First-principles data

An interstitial H atom in A-lanthana (charge 0, spin 1/2, about D3d symmetry, nucleus: La with 7 O at 2.37 to 2.74 Å and 1 H at 2.74 Å, 2.74 Å from the atom with the most spin, mean of 6 alike) was studied in r2SCAN on HSE06 geometries (remark: this charge is never the stable one; the isotropic part lacks core polarization), where its isotropic HFCC for lanthanum-139 equals -18.0 MHz and its lanthanum-139 axial hyperfine parameter b (with A∥ = a + 2b) equals 0.62 MHz.